Simulation summary

According to transition-state theory on rev-vdW-DF2//r2SCAN+rVV10, MoO2Cl2 adsorbed on a full inhibitor layer of (dimethylamino)trimethylsilane (bound by SiMe3(NMe2) + H* → SiC3H9* + C2H7N; 2.7 per nm²), less one molecule per cell, on amorphous Al2O3 surface with an OH density of 7.2 nm⁻² (1.11 nm² cell) (remark: not checked against measurements; one patch of a glass that a learned potential made; the slab has a lower form; with estimated vibrations) has an Arrhenius activation energy of molecular desorption at 400 °C of 1.25 eV, a decadic logarithm of the molecular desorption rate constant in s⁻¹ at 250 °C of 5.3, a decadic logarithm of the molecular desorption rate constant in s⁻¹ at 400 °C of 8.0 and a decadic logarithm of the molecular desorption rate constant in s⁻¹ at 550 °C of 9.7.
According to transition-state theory on HSE06-D3(BJ)//r2SCAN+rVV10, TiCl4 adsorbed on a full inhibitor layer of aniline (bound by aniline + OH* → C6H6N* + H2O; 2.7 per nm²), less one molecule per cell, on amorphous TiO2 surface with an OH density of 4.1 nm⁻² (1.46 nm² cell) (remark: not checked against measurements; one patch of a glass that a learned potential made; with estimated vibrations) has an Arrhenius activation energy of molecular desorption at 250 °C of 2.33 eV, a decadic logarithm of the molecular desorption rate constant in s⁻¹ at 150 °C of -11.0, a decadic logarithm of the molecular desorption rate constant in s⁻¹ at 250 °C of -5.6 and a decadic logarithm of the molecular desorption rate constant in s⁻¹ at 350 °C of -2.0.
According to transition-state theory on HSE06-D3(BJ)//r2SCAN+rVV10, bis(cyclopentadienyl)cobalt adsorbed on a full inhibitor layer of (dimethylamino)trimethylsilane (bound by SiMe3(NMe2) + H* → SiC3H9* + C2H7N; 0.7 per nm²) on amorphous SiO2 with a methylated surface, used as a model of SiOCH, having 2.8 Si-CH3 and 1.4 OH per square nanometer (1.45 nm² cell) (remark: not checked against measurements; one patch of a glass that a learned potential made; the slab may have a lower form; with estimated vibrations) has an Arrhenius activation energy of molecular desorption at 250 °C of 0.56 eV, a decadic logarithm of the molecular desorption rate constant in s⁻¹ at 150 °C of 9.5, a decadic logarithm of the molecular desorption rate constant in s⁻¹ at 250 °C of 10.8 and a decadic logarithm of the molecular desorption rate constant in s⁻¹ at 350 °C of 11.6.
According to transition-state theory on HSE06-D3(BJ)//r2SCAN+rVV10, MoF6 adsorbed on AlN(0001), with NH2 on three in four of the top Al atoms and NH3 on the rest (1.00 nm² cell) (remark: not checked against measurements; includes a surface proton's move; the polar slab has an unscreened field) has an Arrhenius activation energy of molecular desorption at 250 °C of 1.47 eV, a decadic logarithm of the molecular desorption rate constant in s⁻¹ at 150 °C of 1.8, a decadic logarithm of the molecular desorption rate constant in s⁻¹ at 250 °C of 5.1, a decadic logarithm of the molecular desorption rate constant in s⁻¹ at 350 °C of 7.4 and a decadic logarithm of the molecular desorption rate constant in s⁻¹ at 450 °C of 9.0.
At the transition-state theory on HSE06-D3(BJ)//r2SCAN+rVV10 level, (2,4-dimethylpentadienyl)(ethylcyclopentadienyl)ruthenium adsorbed on amorphous Ta2O5 surface with an OH density of 4.7 nm⁻² (1.27 nm² cell) (remark: not checked against measurements; one patch of a glass that a learned potential made; the slab has a lower form) shows an Arrhenius activation energy of molecular desorption at 250 °C of 1.56 eV, a decadic logarithm of the molecular desorption rate constant in s⁻¹ at 150 °C of 0.2, a decadic logarithm of the molecular desorption rate constant in s⁻¹ at 250 °C of 3.7, a decadic logarithm of the molecular desorption rate constant in s⁻¹ at 350 °C of 6.1 and a decadic logarithm of the molecular desorption rate constant in s⁻¹ at 450 °C of 7.8.
According to transition-state theory on rev-vdW-DF2//r2SCAN+rVV10, HfCl4 adsorbed on amorphous MoO3 with 4.1 OH per nm² (a model of molybdenum's native oxide) (1.46 nm² cell) (remark: not checked against measurements; one patch of a glass that a learned potential made) has an Arrhenius activation energy of molecular desorption at 250 °C of 0.72 eV, a decadic logarithm of the molecular desorption rate constant in s⁻¹ at 150 °C of 8.6, a decadic logarithm of the molecular desorption rate constant in s⁻¹ at 250 °C of 10.3, a decadic logarithm of the molecular desorption rate constant in s⁻¹ at 350 °C of 11.4 and a decadic logarithm of the molecular desorption rate constant in s⁻¹ at 450 °C of 12.2.
According to transition-state theory on r2SCAN+rVV10, tetrakis(dimethylamido)hafnium adsorbed on a full inhibitor layer of benzotriazole (bound by benzotriazole → C6H5N3*; 2.0 per nm²) on clean W(110) (1.48 nm² cell) (remark: not checked against measurements; with estimated vibrations) has an Arrhenius activation energy of molecular desorption at 250 °C of 1.01 eV, a log10 of the prefactor of molecular desorption in s⁻¹ at 250 °C of 19.1, a decadic logarithm of the molecular desorption rate constant in s⁻¹ at 150 °C of 7.0, a decadic logarithm of the molecular desorption rate constant in s⁻¹ at 250 °C of 9.3 and a decadic logarithm of the molecular desorption rate constant in s⁻¹ at 350 °C of 10.9.
At the transition-state theory on optB88-vdW//r2SCAN+rVV10 level, tricarbonyl(trimethylenemethane)ruthenium adsorbed on a full inhibitor layer of 2,2,6,6-tetramethyl-3,5-heptanedione (enol) (bound by Hthd → C11H19O2* + ½ H2; 1.9 per nm²) on bare Ru(0001) (1.57 nm² cell) (remark: not checked against measurements; the adsorbed precursor has a lower state, perhaps behind a barrier; with estimated vibrations) shows an Arrhenius activation energy of molecular desorption at 250 °C of 0.62 eV, a decadic logarithm of the molecular desorption rate constant in s⁻¹ at 150 °C of 10.1, a decadic logarithm of the molecular desorption rate constant in s⁻¹ at 250 °C of 11.6 and a decadic logarithm of the molecular desorption rate constant in s⁻¹ at 350 °C of 12.5.